With rev-vdW-DF2, we obtain for subsurface interstitial C under the Ni/Si-terminated NiSi(010) surface (axes b < a < c, 1.7 C atoms/nm², most stable site up to 2.15 Å deep) (remark: a host atom moved far off its site) a height of C above the clean surface's top atoms of -0.24 Å, a distance from C to the nearest Si of 1.85 Å, a distance from C to the nearest Ni of 1.95 Å and a Bader charge of C of -1.30 e.